Calculated properties

- Ga3AsSb2(100) surface (space group I-4m2), 4.2 Å film: r²SCAN+D4 E_vac − E_VBM 5.0 eV
- LaPd5 (space group P6/mmm), neutral Pd vacancy (8-fold site), 36-atom cell: DFT-PBEsol average outward displacement of the defect's nearest neighbors -0.092 Å, displacement d_max of the most displaced host atom 0.144 Å
- Zr6AlSn (space group Pm-3): DFT (r2SCAN) density of electronic states g(E) within roughly 0.4 eV on either side of the Fermi level 1.149 states/eV per atom
- WNbS3Te (space group P3m1): DFT-PBE (remark: doubtful) density of electronic states g(E) within roughly 0.4 eV on either side of the Fermi level 0.485 states/eV per atom
- Y6GaBCPb (space group P4mm): PET-OMAD-S (machine-learned potential) (remark: doubtful: the cell and its end members may not have kept one structure) E_mix (ref. Y6GaB2Pb and Y6GaC2Pb, both P4/mmm) -0.435 meV atom⁻¹
- NaNO2 (space group Imm2): DFT-PBEsol E_form -1.0 eV per atom [measured: formation enthalpy -86.6 kcal/mol (298 K)]
- ordered Al0.75Ga0.25P (space group Cm), neutral V(Al) (site 1 of 3), 32-atom cell: PBE+D3 (remark: doubtful: the moment doesn't fit the electron count, so bands are partly filled on this k-mesh) total spin moment m_s of the cell 1.148 μ_B, largest atomic spin magnetic moment 0.419 μ_B
- rock salt SrO(110) surface, 5.4 Å film: HSE06@PBE computed lowest direct band-gap energy E_dir 2.471 eV [measured: bulk SrO (NaCl structure, Fm-3m): smallest direct gap 5.79 eV (2 K, at X)]